ZnSe (F-43m) at a substitutional Ga doping level of 6.9×10²⁰ cm⁻³ (Zn-site dopant fraction x = 3.12%) (periodic doping, neutral charge state, lattice vectors held at pristine r2SCAN values, -43m symmetry at the dopant) was studied in r²SCAN (remark: not checked against measurements), where its average distance from Ga to its nearest neighbors equals 2.562 Å, its off-site displacement of the gallium atom equals 0.00 Å, its total magnetization per dopant atom equals 0.92 μ_B and its mean NN distance d_NN of the replaced atom (undoped host) equals 2.454 Å.